At the vdW-DF level, Mg$_{2}$AsH (R$\bar{3}$m) (at the lattice parameters of Mg$_{2}$PH) shows a computed E$_{gap}$ of 1.9 eV.
According to r2SCAN, Mg$_{3}$Zn$_{3}$S$_{2}$Te$_{2}$Se$_{2}$ (Cm) has an ε$_{s}$ of 9.
According to HSE06, rubidium tellurite (Rb$_{2}$TeO$_{3}$) (P321) (biaxial ε$_{∥}$ = +1.5%, (0001) plane) has a computed E$_{gap}$ of 4.8 eV.
According to PET-OMAD-S (machine-learned potential), AlB2-type magnesium diboride (uniaxial [11$\bar{2}$0] strain of +3%, laterally clamped) has a min. optical phonon freq. at Γ (imag. as negative) of 305.3 cm^-1.
At the HISS level, Pt3S2Se4 (P3m1) shows a computed E$_{gap}$ of 0.6 eV.
At the HSE06 level, ZrV$_{2}$C$_{2}$ (zirconium vanadium carbide) (Immm) shows a min. optical phonon freq. at Γ (imag. as negative) of 190.0 cm^-1.
According to r2SCAN, CaSnS$_{2}$ (calcium tin sulfide) (P4/mmm) has a mean atomic volume of 24 Å^3/atom.
At the r2SCAN level, Na$_{4}$SiCN$_{4}$ (C2/m) shows a mean atomic volume of 14 Å^3/atom.
According to LDA, In$_{2}$GaAsSb$_{2}$ (P$\bar{4}$m2) (at a pressure of 2 GPa) has a mean atomic volume of 29 Å^3/atom.
At the r2SCAN level, Sr$_{2}$HgO$_{2}$Cl$_{2}$ (C2/m) (biaxial ε$_{∥}$ = -1%, (001) plane) (remark: without LO-TO splitting) shows a top zone-centre optical mode of 619 cm^-1.
According to PET-OMat-S (machine-learned potential), Ga3PSb2 (P3m1) (+3% shear strain between [0001] and [11-20]) has a min. optical phonon freq. at Γ (imag. as negative) of 38.74 cm^-1.
According to HSE06+D3(BJ), AuSbS$_{2}$ (Pnma) (remark: without LO-TO splitting) has a top zone-centre optical mode of 353 cm^-1.
According to r2SCAN, BaCaZnMg intermetallic (F$\bar{4}$3m) (remark: doubtful) has an electron-phonon coupling strength λ of 0.706.
At the GW (G0W0@HSE06) level, BaMgS$_{2}$O$_{8}$ (R$\bar{3}$) shows a computed E$_{gap}$ of 9.6 eV.
According to HSE06, LaTaAs2 (R-3m) has a min. optical phonon freq. at Γ (imag. as negative) of 92.35 cm^-1.
According to PBEsol, Sr4N2HCl (R-3m) (remark: doubtful) has a hole eff. mass (directional harmonic avg.) of 2.873 m_e.